According to HISS, oxygen vacancy with 2 incorporated hydrogen atoms near the interface of amorphous Al₂O₃ on amorphous SiO₂ (2.6 angstroms inside the Al₂O₃ (amorphous) from interface 1) (remark: one site in one model; a metastable level in HSE06; the passivant doesn't stay bonded at the defect; an unsure charge correction; the same calculation in HSE06 missed its lab check) has a Fermi level above the amorphous Al₂O₃ VBM at which charge states +4 and +3 have equal formation energy of 4.23 eV.
At the HSE06 level, an As vacancy near the interface of Al₂O₃ on cation-terminated In₀.₅Ga₀.₅As(001) (7.9 Å into the In₀.₅Ga₀.₅As from interface 1, the upper cation-terminated (001) face of In₀.₅Ga₀.₅As against Al₂O₃, site bonded to 2 Ga + 2 In) (remark: one site in one model; one charge is only metastable; not converged with the cell's size; this method missed its lab check) shows a Fermi level above the amorphous Al₂O₃ VBM at which charge states 0 and -1 have equal formation energy of 3.09 eV, a thermodynamic transition level (0/-1), energy below the conduction band minimum of amorphous Al₂O₃ of 2.35 eV, a defect transition level (-1/-2) above E_V of In₀.₅Ga₀.₅As of 1.15 eV, a trap level (-1/-2) below E_C of In₀.₅Ga₀.₅As of -0.63 eV, a Fermi level above the amorphous Al₂O₃ VBM at which charge states -1 and -2 have equal formation energy of 3.56 eV and a thermodynamic transition level (-1/-2), energy below the conduction band minimum of amorphous Al₂O₃ of 1.88 eV.